Calculated properties

compound & space group & case & functional & minimum optical phonon frequency ω_min at the Γ point (imaginary modes negative) [cm-1] \\
\hline
B2 RuAl & Pm-3m & under biaxial strain of -0.75% in the (110) plane & HSE06 hybrid DFT & 314.5 \\